Relaxed structures from a DFT study of the asymmetric 48.9° grain boundary (1 -4 0)/(-10 -2 7) (Σ51) in fluorite PtAl2

They can include metastable forms and reference structures, such as a clean host or a free molecule. Learned potentials proposed many of the starting structures, and made any amorphous part.

A form of the boundary (264 Al and 132 Pt atoms), relaxed in r2SCAN:
396
Lattice="15.0562 0 -0.0153 4.6327 14.3258 0.0021 -0.6729 -4.8703 31.3123" pbc="T T T"
Pt 13.318 2.368 0.026
Pt 9.844 7.163 0
Al 3.458 7.993 0.349
Al 16.848 10.368 0.296
Al 15.098 12.746 0.329
Al 8.686 0.835 0.373
Al 6.938 3.28 0.435
Al 5.246 5.646 0.46
Pt 2.283 1.681 0.722
Pt 13.895 6.442 0.699
Pt 10.425 11.25 0.656
Al 5.785 9.727 1.026
Al 12.783 0.126 1.092
Al 11.012 2.534 1.122
Al 9.251 4.931 1.12
Al 7.531 7.284 1.093
Al 4.064 12.095 1.078
Pt 6.334 0.995 1.399
Pt 14.523 10.485 1.355
Pt 2.913 5.773 1.499
Al 9.855 9.015 1.692
Al 13.279 4.216 1.829
Al 11.576 6.578 1.771
Al 8.112 11.422 1.763
Al 6.348 13.767 1.803
Al 15.043 1.834 1.853
Pt 10.469 0.249 2.122
Pt 3.514 9.825 2.116
Pt 6.989 5.084 2.286
Al 13.963 8.259 2.442
Al 12.193 10.642 2.378
Al 4.021 1.155 2.545
Al 15.625 5.864 2.514
Al 10.378 13.071 2.474
Al 2.294 3.496 2.561
Pt 7.488 9.17 2.79
Pt 14.477 -0.418 2.931
Pt 10.944 4.347 2.932
Al 8.113 0.372 3.116
Al 6.317 2.792 3.213
Al 16.26 9.912 3.161
Al 14.499 12.323 3.15
Al 4.653 5.206 3.304
Al 3.018 7.586 3.306
Pt 11.621 8.414 3.517
Pt 15.002 3.643 3.634
Pt 8.073 13.238 3.603
Al 10.389 2.048 3.94
Al 18.564 11.624 3.941
Al 12.162 -0.238 3.993
Al 6.995 6.981 3.995
Al 5.203 9.252 3.969
Al 8.633 4.399 4.113
Pt 12.164 12.479 4.162
Pt 15.734 7.694 4.283
Al 9.311 8.702 4.344
Pt 4.037 2.936 4.375
Al 10.962 6.18 4.599
Al 7.513 10.967 4.632
Al 12.712 3.832 4.695
Al 5.783 13.374 4.72
Al 14.397 1.39 4.817
Pt 8.035 2.053 4.888
Pt 16.222 11.73 4.912
Pt 4.692 7.007 5.177
Al 13.439 7.847 5.17
Al 11.662 10.354 5.218
Al 9.818 12.611 5.325
Al 1.682 3.02 5.382
Al 14.921 5.512 5.373
Al 3.446 0.664 5.51
Pt 12.01 1.641 5.836
Pt 5.209 11.039 5.762
Al 7.482 -0.177 6.003
Al 3.921 4.787 6.045
Al 13.91 11.888 5.974
Al 15.677 9.496 6.143
Al 5.695 2.366 6.193
Al 17.332 7.226 6.243
Pt 9.327 10.282 6.28
Pt 8.486 7.527 6.37
Al 6.688 5.805 6.485
Al 11.45 -0.839 6.629
Pt 1.131 0.819 6.625
Pt 12.538 5.98 6.636
Al 11.033 8.132 6.571
Al 17.866 11.151 6.747
Al 9.657 1.7 6.84
Pt 13.341 9.59 6.932
Pt 16.679 4.914 7.047
Al 9.499 5.445 6.984
Al 4.48 8.912 6.992
Pt 7.816 3.621 7.109
Pt 5.287 0.032 7.248
Al 11.641 3.745 7.268
Al 4.939 12.848 7.347
Al 7.141 10.926 7.43
Pt 9.126 -0.593 7.852
Al 9.971 11.922 8.027
Pt 4.838 6.515 8.096
Pt 13.728 2.74 8.184
Al 14.429 5.19 8.159
Al 6.829 8.152 8.195
Al 1.312 2.754 8.262
Pt 17.234 8.966 8.277
Al 11.94 0.99 8.377
Al 7.294 1.383 8.387
Al 12.87 11.488 8.535
Pt 11.1 9.743 8.582
Pt 17.683 12.951 8.641
Al 2.637 0.326 8.699
Al 14.675 0.565 8.746
Al 6.133 4.255 8.797
Al 3.447 4.493 8.752
Al 9.523 7.76 8.802
Al 15.832 11.048 8.837
Pt 4.558 2.251 8.942
Al 12.535 7.521 8.895
Pt 10.814 5.509 9.127
Al 8.955 3.786 9.35
Al 18.673 10.747 9.431
Al 15.467 7.41 9.453
Pt 8.091 12.389 9.573
Al 5.19 -0.065 9.794
Pt 9.954 1.506 9.808
Al 11.843 3.327 9.94
Al 3.11 7.041 9.933
Pt 16.391 5.027 10.028
Al 6.586 10.421 9.991
Al 8.381 -0.379 10.325
Al 14.716 3.111 10.445
Al 5.922 6.526 10.444
Al 9.431 10.22 10.353
Al 11.303 -0.728 10.49
Pt 7.767 8.274 10.532
Pt 14.183 11.755 10.618
Al 2.681 2.717 10.73
Pt 0.918 0.894 10.82
Al 12.337 9.873 10.766
Al 14.141 -1.013 11
Al 9.051 6.1 10.967
Pt 7.187 4.375 11.113
Pt 13.61 7.706 11.229
Al 5.481 2.484 11.281
Al 15.224 9.608 11.301
Al 1.91 -1.335 11.503
Al 11.87 5.834 11.462
Pt 4.808 11.078 11.574
Al 8.303 2.124 11.73
Al 18.179 9.245 11.813
Al 4.789 -1.721 11.94
Pt 6.529 0.195 11.855
Al 14.723 5.506 11.931
Al 11.155 1.725 12.124
Pt 12.967 3.594 12.141
Al 2.501 5.178 12.302
Pt 4.217 7.068 12.251
Al 6.004 8.879 12.264
Al 12.377 12.299 12.45
Al 14.176 1.393 12.645
Pt 10.644 10.446 12.582
Al 8.932 8.568 12.749
Pt 12.394 -0.417 12.765
Al 5.398 4.892 12.885
Al 15.288 12.034 12.926
Pt 3.69 2.997 13.024
Al 11.861 8.234 13.089
Al 1.992 1.104 13.154
Pt 10.11 6.375 13.261
Al 8.353 4.518 13.382
Al 18.168 11.705 13.395
Pt 16.427 9.802 13.478
Al 14.7 7.895 13.577
Pt 3.106 -1.116 13.741
Al 4.832 0.778 13.658
Al 11.228 4.17 13.886
Al 5.993 11.332 13.854
Pt 9.484 2.311 13.983
Al 7.729 0.441 14.106
Al 17.594 7.586 14.114
Pt 15.881 5.721 14.19
Al 14.143 3.853 14.374
Al 8.888 11.015 14.358
Al 10.637 0.115 14.55
Pt 7.158 9.123 14.511
Al 5.391 7.255 14.561
Pt 8.901 -1.771 14.71
Al 1.97 3.538 14.822
Al 11.826 10.656 14.832
Pt 15.304 1.647 14.93
Al 13.567 -0.224 15.04
Pt 6.591 5.067 15.143
Al 8.345 6.927 15.06
Al 4.832 3.209 15.303
Al 14.714 10.351 15.293
Pt 12.988 8.451 15.385
Al 11.237 6.608 15.539
Pt 14.704 -2.428 15.642
Al 1.4 -0.563 15.557
Al 7.747 2.863 15.775
Al 17.584 10.034 15.757
Pt 5.996 1.019 15.929
Al 4.27 -0.881 16.021
Al 14.153 6.262 16.011
Pt 12.394 4.403 16.171
Al 10.639 2.543 16.254
Al 5.417 9.695 16.274
Pt 3.681 7.824 16.384
Al 7.158 -1.185 16.482
Al 17.014 5.933 16.492
Pt 10.084 11.242 16.604
Pt 11.826 0.348 16.803
Al 13.593 2.215 16.753
Al 8.347 9.356 16.764
Al 4.842 5.617 16.94
Al 10.096 -1.544 16.956
Pt 3.104 3.749 17.124
Al 1.39 1.885 17.2
Al 11.255 9.029 17.208
Pt 9.501 7.16 17.331
Al 7.756 5.301 17.428
Al 12.991 -1.862 17.46
Pt 15.878 10.587 17.573
Al 4.284 1.575 17.737
Al 14.152 8.692 17.656
Pt 2.558 -0.332 17.836
Al 0.816 -2.235 17.919
Al 10.631 4.952 17.932
Pt 8.875 3.095 18.053
Al 7.123 1.236 18.225
Al 16.993 8.367 18.16
Pt 15.294 6.474 18.29
Al 3.696 -2.563 18.387
Al 13.586 4.579 18.429
Pt 6.591 9.888 18.548
Al 10.052 0.902 18.565
Pt 8.341 -0.976 18.732
Al 4.809 8.077 18.669
Al 6.608 -2.829 18.864
Al 16.483 4.293 19.012
Al 12.98 0.592 19.05
Pt 14.767 2.403 19.063
Pt 6.017 5.876 19.173
Al 7.829 7.745 19.19
Al 4.262 3.964 19.383
Al 14.195 11.191 19.374
Al 0.805 0.225 19.501
Pt 12.455 9.276 19.459
Al 10.681 7.346 19.584
Pt 14.176 -1.608 19.74
Al 17.074 10.806 19.811
Al 7.114 3.636 19.852
Al 3.76 -0.137 20.013
Al 13.504 6.987 20.033
Pt 5.374 1.764 20.085
Pt 11.798 5.095 20.201
Al 9.934 3.371 20.347
Al 4.843 10.484 20.314
Al 6.647 -0.403 20.548
Pt 18.066 8.577 20.494
Al 16.304 6.754 20.584
Pt 4.802 -2.285 20.696
Pt 11.217 1.197 20.782
Al 7.681 10.199 20.824
Al 13.062 2.944 20.87
Al 4.268 6.36 20.868
Al 9.553 -0.75 20.961
Al 10.604 9.85 20.989
Al 12.398 -0.951 21.323
Pt 2.594 4.443 21.286
Al 15.874 2.43 21.381
Al 7.141 6.143 21.374
Pt 9.031 7.965 21.506
Al 13.795 9.536 21.52
Pt 10.893 -2.918 21.74
Al 0.311 -1.276 21.883
Al 3.518 2.06 21.861
Al 10.03 5.684 21.964
Pt 8.17 3.961 22.187
Al 6.449 1.949 22.419
Pt 14.426 7.22 22.372
Al 3.152 -1.577 22.477
Al 9.461 1.71 22.512
Al 12.852 5.216 22.517
Al 15.538 4.977 22.562
Al 4.309 8.905 22.568
Al 16.347 9.144 22.615
Pt 1.301 -3.48 22.673
Pt 7.884 -0.272 22.731
Al 6.114 -2.018 22.779
Al 11.691 8.088 22.927
Al 7.045 8.48 22.937
Pt 1.75 0.504 23.037
Al 12.155 1.318 23.119
Pt 5.256 6.731 23.13
Al 17.672 6.717 23.051
Pt 14.146 2.956 23.218
Al 4.556 4.28 23.155
Al 9.013 -2.452 23.287
Pt 9.858 10.063 23.462
Al 11.843 -1.456 23.884
Al 14.045 -3.378 23.967
Al 7.343 5.725 24.046
Pt 13.697 9.438 24.066
Pt 11.168 5.85 24.205
Al 14.504 0.558 24.322
Al 9.485 4.026 24.33
Pt 2.305 4.557 24.267
Pt 5.643 -0.119 24.382
Al 9.327 7.771 24.474
Al 1.119 -1.681 24.567
Al 7.951 1.338 24.743
Pt 6.446 3.491 24.678
Pt 17.853 8.651 24.689
Al 7.534 10.31 24.685
Al 12.296 3.665 24.829
Pt 10.498 1.944 24.944
Pt 9.657 -0.812 25.034
Al 1.652 2.245 25.071
Al 13.289 7.105 25.121
Al 3.307 -0.026 25.171
Al 5.074 -2.418 25.34
Al 15.063 4.684 25.269
Al 11.503 9.647 25.311
Pt 6.974 7.829 25.478
Pt 13.775 -1.569 25.552
Al 15.539 8.807 25.804
Al 4.063 3.959 25.941
Al 17.302 6.45 25.932
Al 9.166 -3.14 25.989
Al 7.322 -0.883 26.095
Al 5.545 1.623 26.144
Pt 14.293 2.463 26.137
Pt 2.762 -2.26 26.402
Pt 10.95 7.418 26.426
Al 4.587 8.081 26.497
Al 13.201 -3.904 26.593
Al 6.272 5.638 26.619
Al 11.471 -1.497 26.682
Al 8.022 3.291 26.714
Pt 14.947 6.535 26.939
Al 9.674 0.768 26.97
Pt 3.25 1.776 27.031
Pt 6.82 -3.008 27.152
Al 10.351 5.072 27.201
Al 13.782 0.219 27.345
Al 11.989 2.489 27.319
Al 6.822 9.708 27.321
Al 0.421 -2.153 27.373
Al 8.595 7.422 27.374
Pt 10.912 -3.767 27.711
Pt 3.982 5.827 27.68
Pt 7.363 1.057 27.797
Al 15.966 1.884 28.008
Al 14.332 4.265 28.01
Al 12.668 6.679 28.101
Al 4.485 -2.853 28.164
Al 2.724 -0.442 28.153
Al 10.871 9.098 28.197
Pt 8.04 5.123 28.381
Pt 4.507 9.888 28.383
Pt 11.497 0.3 28.524
Al 8.606 -3.6 28.84
Al 3.36 3.606 28.8
Al 16.69 5.974 28.753
Al 14.963 8.316 28.769
Al 6.791 -1.171 28.935
Al 5.021 1.211 28.872
Pt 11.996 4.386 29.028
Pt 15.471 -0.355 29.198
Pt 8.516 9.222 29.192
Al 12.636 -4.297 29.511
Al 7.408 2.893 29.543
Al 5.705 5.255 29.485
Al 3.941 7.637 29.461
Al 10.872 -1.952 29.55
Al 9.13 0.456 29.622
Pt 16.071 3.698 29.815
Pt 12.65 8.476 29.915
Pt 4.461 -1.014 29.959
Al 14.92 -2.624 30.236
Al 11.454 2.187 30.221
Al 9.733 4.539 30.194
Al 7.972 6.936 30.192
Al 6.201 9.345 30.222
Al 13.199 -0.256 30.287
Pt 5.089 3.029 30.615
Pt 16.701 7.79 30.592
Pt 8.559 -1.78 30.658
Al 13.738 3.824 30.854
Al 12.046 6.19 30.878
Al 10.299 8.636 30.941
Al 3.886 -3.275 30.985
Al 2.136 -0.898 31.018
Al 15.526 1.477 30.964
Pt 5.666 7.103 31.287
